Simulation summary

The neutral point defect Pᵢ in InGaP₂ (space group Cm, no. 8) (36-atom cell) was studied in LDA (remark: doubtful), where its net spin moment of the cell equals 0.500 μB and its largest spin moment on one atom equals 0.140 μB. Within PW91, the point defect Ga_{C} in BC8 carbon (1 in 32) is found to have a net spin moment of the cell of 0.954 μB and a largest spin moment on one atom of 0.186 μB. The point defect N_{O} (next to 1 Hf and 2 Zr) in HfZr₂TiO₈ (space group C222, no. 21) (12.5% N) was studied in PBEsol+U, where its net spin moment of the cell equals 1 μB and its largest spin moment on one atom equals 0.582 μB. The neutral point defect Fᵢ in cubic potassium zinc fluoride (35-atom cell) was studied in GGA-PBE, where its net spin moment of the cell equals 0.994 μB and its largest spin moment on one atom equals 0.069 μB. The point defect Mn_{Zn} in CdZnSSe (space group Pmm2, no. 25) (under +0.75% of biaxial strain in the (100) plane ({100} on the underlying tetragonal axes), 1 in 8) was studied in GGA-PBEsol, where its net spin moment of the cell equals 5 μB and its largest spin moment on one atom equals 3.989 μB. Within GGA-PBEsol, a neutral Zn vacancy in ZnSiO3 (space group C2/m) (30-atom cell) is found to have a net spin moment of the cell of 2 μB and a largest spin moment on one atom of 0.242 μB. Within r2SCAN+D3(BJ), the neutral point defect In_{Te} (next to 3 Ga) in In₃GaTe₂Se₂ (space group P3m1, no. 156) (32-atom cell) (remark: doubtful: the moment doesn't fit the electron count, so bands are partly filled on this k-mesh) is found to have a net spin moment of the cell of 0.667 μB and a largest spin moment on one atom of 0.107 μB. The neutral point defect V_{Ge} (site 2 of 2) in Ge₃N₄ (germanium nitride) (space group P31c, no. 159) (28-atom cell) was studied in GGA-PBEsol, where its net spin moment of the cell equals 4.001 μB and its largest spin moment on one atom equals 0.640 μB. The neutral point defect V_{Sn} (site 2 of 2) in SnC (tin carbide) (space group P6₃mc, no. 186) (32-atom cell) was studied in PBE+D3(BJ) (remark: doubtful: the cell isn't fully relaxed), where its net spin moment of the cell equals 0.046 μB and its largest spin moment on one atom equals 0.009 μB. The point defect Zr_{Nb} in NbPO₅ (niobium oxyphosphate) (space group P4/nmm, no. 129) (1 in 4) was studied in GGA-PBEsol, where its net spin moment of the cell equals 0.925 μB and its largest spin moment on one atom equals 0.284 μB. Au substituting for Pb in cotunnite (PbCl2) (space group Pnma) (1 in 8) was studied in GGA-PBEsol, where its net spin moment of the cell equals 0.999 μB and its largest spin moment on one atom equals 0.406 μB. Within GGA-PBE, a neutral O interstitial in cubic SrHfO3 (space group Pm-3m) (40-atom cell) is found to have a net spin moment of the cell of 2 μB and a largest spin moment on one atom of 0.848 μB. The point defect O_{P} in In₆P₃SbAs₂ (space group P31m, no. 157) (1 in 9) was studied in r²SCAN (remark: doubtful), where its net spin moment of the cell equals 0.249 μB and its largest spin moment on one atom equals 0.008 μB. The neutral point defect V_{Si} (site 1 of 2) in GeSi₃O₈ (space group Cmmm, no. 65) (24-atom cell) was studied in LDA (remark: doubtful: the moment doesn't fit the electron count, so bands are partly filled on this k-mesh), where its net spin moment of the cell equals 3.623 μB and its largest spin moment on one atom equals 0.498 μB. Within GGA-PBE, the neutral point defect V_{Ge} in ilmenite-type zinc metagermanate (40-atom cell) is found to have a net spin moment of the cell of 4 μB and a largest spin moment on one atom of 0.428 μB. Within r2SCAN+D3(BJ), a neutral Br vacancy in VBrCl (space group Cm) (36-atom cell) is found to have a net spin moment of the cell of 1 μB and a largest spin moment on one atom of 2.508 μB. The point defect As_{Se} (site 1 of 2) in Ga₂SeS (space group P3m1, no. 156) (1 in 8) was studied in PBE+D3(BJ) (remark: doubtful: the moment doesn't fit the electron count, so bands are partly filled on this k-mesh), where its net spin moment of the cell equals 0.555 μB and its largest spin moment on one atom equals 0.044 μB. Ag substituting for Si in HfSiO4 (space group F-43m) (1 in 4) was studied in GGA-PBEsol, where its net spin moment of the cell equals 1 μB and its largest spin moment on one atom equals 0.176 μB. The neutral point defect V_{W} in cubic tungsten(VI) oxide (32-atom cell) was studied in GGA-PBEsol, where its net spin moment of the cell equals 6 μB. Within GGA-PBE, the point defect W_{Nb} in Li₂TaNbO₆ (space group R3, no. 146) (1 in 4) (remark: doubtful) is found to have a net spin moment of the cell of 0.333 μB and a largest spin moment on one atom of 0.181 μB. Within PBE0, a neutral Mo-on-S antisite (site 3 of 3) in Mo2S3Se (space group P3m1) (24-atom cell) (remark: doubtful) is found to have a net spin moment of the cell of 2 μB and a largest spin moment on one atom of 2.052 μB. Within r2SCAN+D3(BJ)-ATM, the point defect Ge_{N} in wurtzite indium nitride (1 in 18) (remark: doubtful) is found to have a net spin moment of the cell of 1.074 μB. The neutral point defect V_{C} (4-fold site) in PbSi₄C₅ (space group I-4, no. 82) (30-atom cell) was studied in r²SCAN, where its net spin moment of the cell equals 2 μB and its largest spin moment on one atom equals 0.130 μB. The point defect Pb_{V} in MgVCrO₄ (space group Imma, no. 74) (1 in 4) was studied in GGA-PBEsol (remark: doubtful: the moment doesn't fit the electron count, so bands are partly filled on this k-mesh), where its net spin moment of the cell equals 5.945 μB and its largest spin moment on one atom equals 2.616 μB.